LiBaGaP2 (I-4m2), +1% uniaxial strain along [001]; PBEsol; m_e* 0.29 m_0
Tl2Te5 (I4/m); SCAN (remark: doubtful); m_e* 0.15 m_0
B1 rubidium bromide, at 4 GPa; r2SCAN; m_e* 0.35 m_0
WMoS2Se2 (Cm), -0.75% biaxial strain in the (100) plane; GFN1-xTB (tight binding) (remark: doubtful: it relaxed to a cell whose proportions differ from the given one's by over 8%); m_e* 1.17 m_0